According to ωB97M-V/SMD//B3LYP-D4, the aqueous cleavage of the Si-C bond of SiF3-C2H5 (a cluster model of a low-k film, as made or after a plasma) by F⁻ (3 further explicit waters, etchant at 1 mol/L, associative path) (remark: this method missed its lab check; the change with temperature is unreliable) has a Gibbs energy barrier at 80 °C (largest rise from the reactants or any minimum reached first, even off the path) of 135.0 kJ/mol and a log10 of the Eyring rate per bond in s⁻¹ (80 °C, 1 mol/L of etchant) of -7.1. According to ωB97M-V/SMD//B3LYP-D4, Si–O bond cleavage at SiF₂-O in the SiF₂O(SiH₂O) ring (a cluster model of strained SiO₂) by H₃PO₄ in aqueous solution (3 additional explicit water molecules, 1 M etchant, associative mechanism) (remark: this method missed its lab check; the change with temperature is unreliable) has a Gibbs energy barrier at 80 °C (largest rise from the reactants or any minimum reached first) of 44.3 kJ/mol, a log10 of the Eyring rate per bond in s⁻¹ (80 °C, 1 mol/L of etchant) of 6.3, a Gibbs energy barrier at 160 °C (largest rise from the reactants or any minimum reached first) of 59.7 kJ/mol and a log10 of the Eyring rate per bond in s⁻¹ (160 °C, 1 mol/L of etchant) of 5.8. According to ωB97M-V/SMD//B3LYP-D4, Si–O bond scission of Si(CH₃)₂–O by aqueous H₃PO₄ in cyclic Si(CH₃)₂O(SiH₂O)₂ (cluster model for a low-dielectric-constant organosilicate) (microsolvated by 3 additional H2O, c(etchant) = 1 mol/L, direct path without an adduct) (remark: this method missed its lab check; the change with temperature is unreliable) has a Gibbs energy barrier at 80 °C (largest rise from the reactants or any minimum reached first) of 110.1 kJ/mol, a log10 of the Eyring rate per bond in s⁻¹ (80 °C, 1 mol/L of etchant) of -3.4, a Gibbs energy barrier at 160 °C (largest rise from the reactants or any minimum reached first) of 126.8 kJ/mol and a log10 of the Eyring rate per bond in s⁻¹ (160 °C, 1 mol/L of etchant) of -2.3. According to ωB97M-V/SMD//B3LYP-D4, the wet-chemical oxidation of the Si-H bond in a Si(GeH₃)₃-H cluster representing SiGe by aqueous ClO⁻ (3 additional explicit water molecules, 1 M etchant, stepwise oxidation) (remark: this method missed its lab check; the change with temperature is unreliable; only the oxidant's O transfer was searched, and its Cl transfer may be much faster) has a Gibbs energy barrier at 80 °C (largest rise from the reactants or any minimum reached first) of 110.4 kJ/mol and a log10 of the Eyring rate per bond in s⁻¹ (80 °C, 1 mol/L of etchant) of -3.5. At the ωB97M-V/SMD//B3LYP-D4 level, the oxidation by aqueous ClO⁻ of the Si-Si bond at a (100)-like Si(OH)F-Si edge site of the H-terminated Si10 cage model of silicon (3 additional explicit water molecules, 1 M etchant, stepwise oxidation) (remark: this method missed its lab check; the change with temperature is unreliable; rough, as its top isn't a saddle; only the oxidant's O transfer was searched, and its Cl transfer may be much faster) shows a Gibbs energy barrier at 80 °C (largest rise from the reactants or any minimum reached first) of 33.2 kJ/mol and a log10 of the Eyring rate per bond in s⁻¹ (80 °C, 1 mol/L of etchant) of 8.0. At the ωB97M-V/SMD//B3LYP-D4 level, aqueous oxidation of an edge Si(OH)₂-Si linkage in an H-terminated 10-atom Si cluster that represents the (100) surface, by H₂O₂ in the presence of HF (nonconcerted oxidation, 3 additional explicit H₂O, 1 M preformed etchant complex) (remark: this method missed its lab check; the change with temperature is unreliable) shows a Gibbs energy barrier at 80 °C (largest rise from the reactants or any minimum reached first) of 97.2 kJ/mol and a log10 of the Eyring rate per bond in s⁻¹ (80 °C, 1 mol/L of preassociated etchant) of -1.5. According to ωB97M-V/SMD//B3LYP-D4, aqueous-phase rupture of the Si-H bond of the Si model SiH₂(SiH₃)-H by HF₂⁻ accompanied by NH₄⁺ (associative reaction path, 1 M etchant as a preformed complex, 3 added explicit waters) (remark: this method missed its lab check; the change with temperature is unreliable) has a Gibbs energy barrier at 80 °C (largest rise from the reactants or any minimum reached first) of 84.6 kJ/mol and a log10 of the Eyring rate per bond in s⁻¹ (80 °C, 1 mol/L of preassociated etchant) of 0.4. According to ωB97M-V/SMD//B3LYP-D4, the aqueous cleavage of the Si-O bond of Si(CH2Cl)(CH3)2-OSiH3 (a cluster model of a silylated oxide or low-k film) by HF2⁻ (3 further explicit waters, etchant at 1 mol/L, associative path) (remark: this method missed its lab check; the change with temperature is unreliable) has a Gibbs energy barrier at 80 °C (largest rise from the reactants or any minimum reached first) of 85.7 kJ/mol and a log10 of the Eyring rate per bond in s⁻¹ (80 °C, 1 mol/L of etchant) of 0.2. According to ωB97M-V/SMD//B3LYP-D4, the aqueous cleavage of the Si-N bond of Si(NHSiH3)2(OH)-NHSiH3 (a cluster model of silicon nitride) by H3PO4 with H3O⁺ (3 further explicit waters, etchant at 1 mol/L, its parts already together, associative path) (remark: this method missed its lab check; the change with temperature is unreliable; ωB97M-V's Si-N barriers are far below those from measured etch rates) has a Gibbs energy barrier at 80 °C (largest rise from the reactants or any minimum reached first) of 55.8 kJ/mol, a log10 of the Eyring rate per bond in s⁻¹ (80 °C, 1 mol/L of preassociated etchant) of 4.6, a Gibbs energy barrier at 160 °C (largest rise from the reactants or any minimum reached first) of 73.0 kJ/mol and a log10 of the Eyring rate per bond in s⁻¹ (160 °C, 1 mol/L of preassociated etchant) of 4.2. According to ωB97M-V/SMD//B3LYP-D4, the aqueous cleavage of the Si-N bond of Si(NH2)3-NH2 (a cluster model of silicon nitride) by OH⁻ (no further explicit waters, etchant at 1 mol/L, associative path) (remark: this method missed its lab check; the change with temperature is unreliable; with so few waters the barrier may be far off; ωB97M-V's Si-N barriers are far below those from measured etch rates) has a Gibbs energy barrier at 80 °C (largest rise from the reactants or any minimum reached first) of 84.5 kJ/mol and a log10 of the Eyring rate per bond in s⁻¹ (80 °C, 1 mol/L of etchant) of 0.4. At the ωB97M-V/SMD//B3LYP-D4 level, the etch reaction in which HCl in water breaks the Zn-O bond of Zn(OH)(H₂O)₂-OSn(OH)₃ (a cluster mimicking IGZO, ITO or another oxide of In, Ga, Zn or Sn) (extra explicit H2O: 3, etchant: 1 mol/L, preassociated, pathway: metal binds incoming ligand first) (remark: this method missed its lab check; the change with temperature is unreliable; the metal has fewer neighbors than in many solids, so may react far more easily than its film; the metal may hold too few waters; ωB97M-V's barriers on metals are below measured ones; forms with a further bridge, which can be much lower, were left out) shows a Gibbs energy barrier at 80 °C (largest rise from the reactants or any minimum reached first) of 30.9 kJ/mol and a log10 of the Eyring rate per bond in s⁻¹ (80 °C, 1 mol/L of preassociated etchant) of 8.3. According to ωB97M-V/SMD//B3LYP-D4, the aqueous cleavage of the Ge-Ge bond of GeH3-GeH3 (a cluster model of germanium) by F⁻ with NH4⁺ (3 further explicit waters, etchant at 1 mol/L, its parts already together, direct path with no adduct) (remark: this method missed its lab check; the change with temperature is unreliable; ωB97M-V's barriers for Ge and SiGe are far above those from measured etch rates) has a Gibbs energy barrier at 80 °C (largest rise from the reactants or any minimum reached first) of 158.8 kJ/mol and a log10 of the Eyring rate per bond in s⁻¹ (80 °C, 1 mol/L of preassociated etchant) of -10.6. At the ωB97M-V/SMD//B3LYP-D4 level, H₂SO₅-mediated oxidation of the SiGe model compound SiH(GeH₃)₂–H at the Si–H bond in water (+3 explicit H2O, [preassociated etchant] = 1 M, one-step oxidation) (remark: this method missed its lab check; the change with temperature is unreliable; B3LYP-D4 and ωB97M-V disagree, so the saddle may be misplaced; probably too high, as this functional overestimates saddles with a long O-O bond) shows a Gibbs energy barrier at 80 °C (largest rise from the reactants or any minimum reached first) of 148.5 kJ/mol, a log10 of the Eyring rate per bond in s⁻¹ (80 °C, 1 mol/L of preassociated etchant) of -9.1, a Gibbs energy barrier at 130 °C (largest rise from the reactants or any minimum reached first) of 156.8 kJ/mol and a log10 of the Eyring rate per bond in s⁻¹ (130 °C, 1 mol/L of preassociated etchant) of -7.4. According to ωB97M-V/SMD//B3LYP-D4, the aqueous cleavage of the Si-N bond of Si(OH)F2-NHSiH3 (a cluster model of silicon nitride) by H2PO4⁻ (3 further explicit waters, etchant at 1 mol/L, associative path) (remark: this method missed its lab check; the change with temperature is unreliable; ωB97M-V's Si-N barriers are far below those from measured etch rates) has a Gibbs energy barrier at 80 °C (largest rise from the reactants or any minimum reached first) of 33.6 kJ/mol, a log10 of the Eyring rate per bond in s⁻¹ (80 °C, 1 mol/L of etchant) of 7.9, a Gibbs energy barrier at 160 °C (largest rise from the reactants or any minimum reached first) of 50.9 kJ/mol and a log10 of the Eyring rate per bond in s⁻¹ (160 °C, 1 mol/L of etchant) of 6.8. At the ωB97M-V/SMD//B3LYP-D4 level, HF₂⁻-induced rupture of the Ge–Ge bond in the model germanium cluster Ge(GeH₃)₃-GeH₃ in water with NH₄⁺ present (with 3 extra waters treated explicitly, 1 mol L⁻¹ preassembled etchant, direct pathway involving no adduct) (remark: this method missed its lab check; the change with temperature is unreliable; ωB97M-V's barriers for Ge and SiGe are far above those from measured etch rates) shows a Gibbs energy barrier at 80 °C (largest rise from the reactants or any minimum reached first) of 176.4 kJ/mol and a log10 of the Eyring rate per bond in s⁻¹ (80 °C, 1 mol/L of preassociated etchant) of -13.2. At the ωB97M-V/SMD//B3LYP-D4 level, the Ge–Si bond oxidation reaction between GeH(SiH₃)₂-SiH₃ (cluster representation of SiGe) and the aqueous H₂O₂/HCl system (+3 explicit H2O, [preassociated etchant] = 1 M, one-step oxidation) (remark: this method missed its lab check; the change with temperature is unreliable; ωB97M-V's barriers for Ge and SiGe are far above those from measured etch rates) shows a Gibbs energy barrier at 80 °C (largest rise from the reactants or any minimum reached first) of 149.6 kJ/mol and a log10 of the Eyring rate per bond in s⁻¹ (80 °C, 1 mol/L of preassociated etchant) of -9.3.